formula	case	functional	remark	thermochemical threshold energy at 0 K [eV]
dipolar dissociation (DD) channel e⁻ + O₂CH → H⁻ + [CO₂]⁺ + e⁻ (gas phase)	parent molecule: the neutral radical of the formato ligand	CCSD(T)//ωB97X-D3(BJ)	not checked against measurements	12.38
gas-phase dissociative ionization e⁻ + SnCl2(OtBu) → SnCl(OtBu) + Cl⁺ + 2 e⁻	-	PBE0-D3(BJ)//ωB97X-D3(BJ)	not checked against measurements	14.91
gas-phase ion-pair formation e⁻ + GeHMeCl2 → GeMeCl2⁺ + H⁻ + e⁻	-	r2SCAN-D4//ωB97X-D3(BJ)	not checked against measurements	10.33
gas-phase electron-impact dissociative ionization e + RuI(CO) → Ru(CO)⁺ + I + 2e	-	PBE0-D3(BJ)//ωB97X-D3(BJ)	not checked against measurements; a ground state's spin is unsure	10.10
the gas-phase ion-pair formation e⁻ + ZrHCl → ZrH⁺ + Cl⁻ + e⁻	-	B2GP-PLYP-D3(BJ)//ωB97X-D3(BJ)	not checked against measurements	8.32
the gas-phase dissociative ionization e⁻ + CuCp(PF3) → Cu(PF3) + Cp⁺ + 2 e⁻	-	B2GP-PLYP-D3(BJ)//ωB97X-D3(BJ)	not checked against measurements	12.30
gas-phase electron-impact dissociative ionization e + SeOF₂ → SeOF⁺ + F + 2e	-	CCSD(T)//ωB97X-D3(BJ)	not checked against measurements	13.51
gas-phase dissociative ionization e⁻ + AlMe3(NHMe2) → AlMe2(NHMe2) + CH3⁺ + 2 e⁻	-	PBE0-D3(BJ)//ωB97X-D3(BJ)	not checked against measurements	13.51
the gas-phase dissociative ionization e⁻ + PEt3 → PEt2⁺ + C2H5 + 2 e⁻	-	ωB97M-V//ωB97X-D3(BJ)	not checked against measurements	10.31
reaction Co(SiH₃)(CO)₄(g) + e⁻ → Co(SiH₃)(CO)₃⁺(g) + CO(g) + 2e⁻	-	ωB97M-V//ωB97X-D3(BJ)	not checked against measurements; far from the other functionals; the double hybrid and the other functionals disagree	8.52
OH⁺ + RuO₂ + 2e⁻ fragmentation channel of gas-phase RuO₂(OH) under electron impact	-	B2GP-PLYP-D3(BJ)//ωB97X-D3(BJ)	not checked against measurements	16.26
the gas-phase ion-pair formation e⁻ + AuCl(PH3) → AuCl⁻ + PH3⁺ + e⁻	-	r2SCAN-D4//ωB97X-D3(BJ)	not checked against measurements	10.00
gas-phase dissociative ionization e⁻ + TaCl4(NEtMe) → TaCl4 + NEtMe⁺ (rearranged) + 2 e⁻	-	B2GP-PLYP-D3(BJ)//ωB97X-D3(BJ)	not checked against measurements	8.67
the gas-phase dissociative ionization e⁻ + BCl(NH2) → BCl + NH2⁺ + 2 e⁻	-	B2GP-PLYP-D3(BJ)//ωB97X-D3(BJ)	not checked against measurements	15.22
gas-phase ion-pair formation e⁻ + SnCl4(py) → SnCl3(py)⁺ + Cl⁻ + e⁻	py: pyridine	r2SCAN-D4//ωB97X-D3(BJ)	not checked against measurements	6.26
gas-phase ion-pair formation e⁻ + Zn(CH2SiMe3)Cl → ZnCl⁻ + CH2SiMe3⁺ (rearranged) + e⁻	-	B2GP-PLYP-D3(BJ)//ωB97X-D3(BJ)	not checked against measurements	7.58